Crystal & Symmetry & Case & Theory & Remark & Result \\
\hline
metal-insulator-metal structure with Pt(111) electrodes and an amorphous ZrO$_2$ dielectric & - & Pt atom (bonded to 1 O at 2.10 Å and 9 Pt at 2.72 to 2.88 Å; in the electrode's outer plane) in a stack & r2SCAN & one small model of the interface & Bader charge on Pt in the ground state 0.13 e \\
gaseous tetrakis(trifluorophosphine)platinum (Pt(PF3)4) & - & Pt atom (bonded to 4 P), free molecule & r2SCAN on r2SCAN+rVV10 geometries & - & Bader charge on Pt in the ground state -0.56 e; Bader charge of Pt with the core hole (hole charge included) -0.38 e \\
one Pt atom on free-standing monolayer 1H-MoSe2 with a vacancy of one Mo and all its six Se neighbours & - & where it lands & r2SCAN+rVV10 & - & net Bader charge of Pt -0.80 e; Pt magnetic moment (Hirshfeld) 0.00 μ_B; net spin magnetization 0 μ_B; minimum Pt–Mo distance 2.53 Å \\
Cu & No. 225 & Pt substitutional, supercell, N$_{sites}$ = 108 & r2SCAN & - & Pt Bader charge -0.74 e; minimum Pt-Cu distance 2.57 Å; Pt off-site displacement 0.00 Å; Pt coordination number (CN) 12; trace of the relaxation volume tensor 5.1 Å3; isotropic elastic dipole P$_{iso}$ 5.2 eV \\
1H-MoS$_2$ monolayer, free-standing, with two side-by-side S vacancies in the upper S plane and one Pt atom & - & adsorbed state for incidence from below & r2SCAN+rVV10 & - & net Bader charge of Pt 0.10 e; Pt magnetic moment (Hirshfeld) 0.00 μ_B; net spin magnetization 0 μ_B; minimum Pt–S distance 2.24 Å; minimum Pt–Mo distance 2.65 Å \\
clean Ru(0001) & - & Pt atom (in C9H15Pt; bonded to 8 C) of the adsorbed product of the step Pt(MeCp)Me3 → C9H15Pt* + H* (Pt(MeCp)Me3 dissociates at a C-H bond of the ring's methyl), adsorbate coverage of 0.99 per nm² & r2SCAN on r2SCAN+rVV10 geometries & the product may have lower forms; a charge-transfer final state, so the main line may lie higher & Bader charge of Pt with the core hole (hole charge included) 0.47 e; number of electrons gained by the adsorbate on core-hole formation from Bader analysis, which overestimates the charge transfer 0.93 \\
clean Mo(110) & - & Pt atom (bonded to 3 C, and to 3 Mo of the surface) of intact adsorbed Pt(MeCp)Me3, adsorbate coverage of 0.89 per nm² & r2SCAN on r2SCAN+rVV10 geometries & partly dissociated, with a bond stretched by over 18% & Bader charge on Pt in the ground state -0.16 e; Bader charge of Pt with the core hole (hole charge included) -0.10 e; number of electrons gained by the adsorbate on core-hole formation from Bader analysis, which overestimates the charge transfer 0.83 \\
RhAl intermetallic & No. 221 & Pt substituting for Al at the (110) antiphase boundary, R = 1/2[1$\bar{1}$1], after in-plane sliding away from the ideal structure & r2SCAN & - & Bader charge on Pt at the site closest to the fault plane -1.03 e; nearest-neighbor distance of Pt on the site nearest the fault plane 2.583 Å; net atomic charge of Pt from Bader analysis, far from the fault -0.78 e; Pt nearest-neighbour distance far from the fault plane 2.664 Å; relaxation volume far from the fault 4.2 Å3 \\
tantalum silicide TaSi$_2$ & No. 180 & Pt dopant on a Ta site & r2SCAN & - & Pt Bader charge -1.05 e; atomic magnetic moment of platinum 0.0 μ_B; trace of the relaxation volume tensor -1.3 Å3; minimum Pt-Si distance 2.60 Å; minimum Pt-Ta distance 3.23 Å \\
tantalum carbide TaC & No. 225 & Pt diffusion by exchange with a vacancy, occupying the C lattice site, associated with a missing C atom & r2SCAN & - & Bader charge of Pt in the lowest-energy configuration -1.40 e; Pt magnetic moment in the lowest-energy configuration 0.0 μ_B; ground-state relaxation volume 14.1 Å3; minimum Pt-Ta distance in the ground state 2.48 Å; minimum Pt-C distance in the ground state 3.16 Å \\
clean Pt(111) & - & surface Pt atom (bonded to 9 Pt, and to Mo of the adsorbate; level with the adsorbate-free surface's top heavy atom) beside the adsorbed product of the step MoO2Cl2 → MoO2Cl* + Cl*, adsorbate coverage of 0.94 per nm² & r2SCAN on r2SCAN+rVV10 geometries & the program warned about the relaxation's electronic state; the product may have lower forms & Bader charge on Pt in the ground state -0.07 e; Bader charge of Pt with the core hole (hole charge included) 0.00 e \\
Ir & No. 225 & Pt substituting for Ir at the unstable stacking fault for 1/6[11$\bar{2}$] slip on (111) & r2SCAN & - & Bader charge on Pt at the site closest to the fault plane -0.18 e; nearest-neighbor distance of Pt on the site nearest the fault plane 2.704 Å; net atomic charge of Pt from Bader analysis, far from the fault -0.17 e; Pt nearest-neighbour distance far from the fault plane 2.739 Å; relaxation volume far from the fault 1.0 Å3 \\
InGaZnO4 & P2/m & Pt on Ga's site, Ga and Zn ordered in rows, charge +1, atom: Pt with 5 O at 1.97 to 2.05 Å, part of the defect & r2SCAN & - & ground-state Bader charge of Pt 1.40 e \\
single Pt atom on Te-deficient freestanding monolayer 1H-MoTe$_2$, one Te atom removed from the top surface & - & adsorbed state for incidence from below & r2SCAN+rVV10 & - & net Bader charge of Pt -0.49 e; Pt magnetic moment (Hirshfeld) 0.00 μ_B; net spin magnetization 0 μ_B; minimum Pt–Te distance 2.51 Å; minimum Pt–Mo distance 2.80 Å \\
single Pt atom on freestanding pristine monolayer 1H-WSe$_2$ & - & relaxed adsorption geometry & r2SCAN+rVV10 & - & net Bader charge of Pt -0.17 e; Pt magnetic moment (Hirshfeld) 0.00 μ_B; net spin magnetization 0 μ_B; minimum Pt–Se distance 2.39 Å; minimum Pt–W distance 2.75 Å \\
RuAl intermetallic & No. 221 & Pt substituting for Al at the (110) antiphase boundary, R = 1/2[1$\bar{1}$1], after in-plane sliding away from the ideal structure & r2SCAN & - & Bader charge on Pt at the site closest to the fault plane -1.11 e; nearest-neighbor distance of Pt on the site nearest the fault plane 2.606 Å; Pt nearest-neighbour distance far from the fault plane 2.61 Å; relaxation volume far from the fault 3.4 Å3 \\
Si & No. 227 & Pt_i at the (111) ESF, charge state 0 & r2SCAN (VASP) & - & Pt Bader charge (most energetically favorable site at or next to the fault plane) -1.4 e; minimum Pt–Si separation for the most stable site at or adjacent to the fault 2.389 Å; net atomic charge of Pt from Bader analysis, far from the fault -1.4 e; minimum Pt–Si distance far from the fault plane 2.399 Å; relaxation volume far from the fault 14.0 Å3 \\
one Pt atom on free-standing monolayer 1T-ZrS2 with one S vacancy in the upper face & - & where it lands from below & r2SCAN+rVV10 & - & net Bader charge of Pt -0.50 e; minimum Pt–S distance 2.35 Å; minimum Pt–Zr distance 2.70 Å \\
one Pt atom on free-standing pristine monolayer h-BN, at 4% biaxial tension & - & where it lands & r2SCAN+rVV10 & - & net Bader charge of Pt -0.08 e; Pt magnetic moment (Hirshfeld) 0.00 μ_B; net spin magnetization 0 μ_B; minimum Pt–N distance 1.99 Å \\
amorphous Al2O3 between Pt(111) electrodes & - & Pt atom (bonded to 9 Pt at 2.70 to 2.92 Å; in the electrode's outer plane) in a stack & r2SCAN & one small model of the interface & Bader charge on Pt in the ground state 0.00 e \\
baddeleyite (ZrO$_2$) & - & Pt dopant on a Zr site, charge 0, atom: Pt with 6 O at 1.98 to 2.14 Å, part of the defect & r2SCAN & - & ground-state Bader charge of Pt 1.55 e \\
tungsten silicide WSi$_2$ & No. 139 & Pt diffusion by exchange with a vacancy, occupying the Si lattice site, associated with a missing Si atom & r2SCAN & - & Bader charge on Pt at the saddle point -1.43 e; Pt magnetic moment at the saddle point 0.0 μ_B; relaxation volume at the saddle point 6.4 Å3; d$_{min}$(Pt-Si) at the TS 2.38 Å; d$_{min}$(Pt-W) at the TS 2.67 Å \\